* 4H-SiC, complex of a S substitutional on C and a vanadium substitutional on Si, 4H polytype, charge +2, spin 1/2, on the quasi-cubic site of C and the quasi-cubic site of Si, about Cs symmetry, nucleus: C with 3 Si at 1.86 to 1.87 Å and 1 V at 1.95 Å, 1.95 Å from the atom with the most spin, mean of 2 alike: r2SCAN on HSE06 geometries (remark: in a test radical the isotropic part was over 25% off the all-electron value) isotropic ¹³C hyperfine coupling a -9.24 MHz, axial ¹³C hyperfine coupling b (A∥ = a + 2b) 3.24 MHz
* C [Fd-3m], Mg on C's site next to a vacancy of C, charge +1, spin 3/2, about C2h symmetry, nucleus: C with 3 C at 1.48 to 1.52 Å and 1 Mg at 2.10 Å, 2.79 Å from the atom with the most spin, mean of 4 alike: DD-PBE0 on HSE06 geometries (remark: a state with opposed spins is lower; the ground state is unsure) isotropic ¹³C hyperfine coupling a 29.1 MHz, axial ¹³C hyperfine coupling b (A∥ = a + 2b) 11.0 MHz, net spin on the atom (in its Voronoi cell) 0.287 electrons